Q: What does r2SCAN meta-GGA give for an O atom (neighbours Ga at 1.85 Å (which has 4 O), Zn at 1.87 Å (3 O), Zn at 1.95 Å (4 O); 3.82 Å from the defect) at an O vacancy holding one H (charge +1; as H on metal; the missing O was bonded to 2 In and 1 Zn; nearest metals In at 2.0 Å, In at 2.2 Å, Zn at 2.6 Å, Ga at 3.4 Å and Ga at 3.6 Å) in amorphous-phase InGaZnO4 (remark: such values missed their lab check; a learned potential made the glass; includes a lasting rearrangement of the glass)?
A: The ¹⁷O quadrupole coupling constant (C_Q) is 4.33 MHz and the quadrupolar asymmetry is 0.18.